Compound & Symmetry & System & Functional & Remark & Isotropic hyperfine parameter a for zirconium-91 [MHz] \\
\hline
monoclinic HfZrO$_4$ (HZO) & Pc, #7 & copper substituting for hafnium, polar orthorhombic phase, Hf and Zr in alternate (001) planes, charge -2, spin 1/2, about C1 symmetry, nucleus: Zr with 7 O at 2.02 to 2.37 Å, 3.62 Å from the atom with the most spin & r²SCAN on HSE06 geometries & hardly checked against measurements for such a metal; the isotropic part is numerically unsure by about 3 MHz; the isotropic part lacks core polarization; in a test radical the isotropic part was over 25% off the all-electron value & -1.42 \\
monoclinic zirconia & - & carbon in an interstitial position, charge -1, spin 1/2, about C1 symmetry, nucleus: Zr with 7 O at 2.13 to 2.33 Å and 1 C at 2.19 Å, 2.19 Å from the atom with the most spin & PBEsol on HSE06 geometries & this charge is never the stable one; the isotropic part is numerically unsure by about 3 MHz; the isotropic part lacks core polarization & -9.63 \\